compound & symmetry & system & functional & surface formation energy [J m⁻²] \\
\hline
BeAl$_2$Ta$_2$O$_9$ (beryllium aluminum tantalum oxide) & Cc & (20$\bar{1}$) face & r2SCAN & 1.2 \\